crystal & space group & theory & abs. cross section per particle volume (small sphere in water, 400–700 nm) [μm²/μm³] & abs. cross section per particle volume (small sphere in water, 700–1350 nm) [μm²/μm³] \\
\hline
CuIrCoTa & F-43m, cubic & r²SCAN & 10 & 4.4 \\
Pt$_2$RhTa & P4/mmm, tetragonal & r²SCAN & 6.2 & 3.0 \\
half-Heusler IrMnSb & - & r²SCAN & 12 & 11 \\
V$_3$Nb$_2$P$_2$ & C2/m, monoclinic & r²SCAN & 12 & 4.1 \\
U$_3$YP$_4$ & Cmmm, orthorhombic & r²SCAN & 12 & 9.6 \\
Ir$_3$Ni$_2$Sr & P6/mmm, hexagonal & r²SCAN & 10 & 3.3 \\
Bi$_2$GaMg & P4/mmm, tetragonal & r2SCAN+rVV10 & 9.9 & 3.4 \\
BiPt$_{10}$Y & Pmmm, orthorhombic & r²SCAN & 14 & 3.7 \\
Sc2HfC2 & R-3m & r²SCAN & 17 & 9.3 \\
Cu$_2$Ba$_2$SbAs & P-6m2, hexagonal & r2SCAN+rVV10 & 14 & 1.4 \\
IrRhZrHf & F-43m, cubic & r²SCAN & 19 & 5.2 \\
Mg8Pd2Bi & C2/m & r²SCAN & 17 & 3.9 \\